An atomically thin sheet of ordered In0.5Ga0.5S0.5Se0.5 was studied in PBEsol+D3(BJ), where its effective mass of electrons equals 0.20 mₑ.

LaScB2S6 (R-3) was studied in revTPSS, where its effective mass of electrons equals 1.04 mₑ.

Within LDA, Sr3ZrHfTiO9 (Amm2) (-0.75% biaxial strain in the (100) plane) is found to have an effective mass of electrons of 0.62 mₑ.

Within PBEsol, InGaAlP3 (P3m1) is found to have an effective mass of electrons of 0.19 mₑ.

Within GLLB-SC, orthorhombic zinc silicon nitride (Pna21) (-1% uniaxial strain along [001]) is found to have an effective mass of electrons of 0.34 mₑ.

ordered W0.25Mo0.75S2 (Pmm2) (+2.4% biaxial strain in the (001) plane) was studied in PBE+D3(BJ) (remark: doubtful), where its effective mass of electrons equals 0.77 mₑ.

BiScSeTe2 (R3m) was studied in PBE+D3(BJ), where its effective mass of electrons equals 0.63 mₑ.

Zn2AsI (R3m) was studied in PBE+D3(BJ), where its effective mass of electrons equals 0.09 mₑ.

Pb5STe4 (I4/mmm) was studied in PW91, where its effective mass of electrons equals 0.18 mₑ.

Within PBEsol, ordered Mg0.6Zn0.4S (Immm) (-2% uniaxial strain along [010]) is found to have an effective mass of electrons of 0.30 mₑ.

W4S5Se3 (P3m1) (-3% biaxial strain in the (0001) plane) was studied in PBE, where its effective mass of electrons equals 0.44 mₑ.

Within PBE, a sheet of Sb2Se2Te (+1.5% uniaxial strain in its plane, at right angles to a shortest lattice vector) is found to have an effective mass of electrons of 0.10 mₑ.